compound  case  method  length of the new Si-Si bond in the product [Å]  length of the new H-Si bond in the product [Å]
otherwise H-covered Si(001)-2×1 with unrebonded SB steps  reaction SiH2Cl2(g) → SiHCl2* + H* (dissociative adsorption) at two neighbouring atoms of a step's edge (bare Si and bare Si), 4.73 nm² cell  r2SCAN+rVV10  2.34  1.50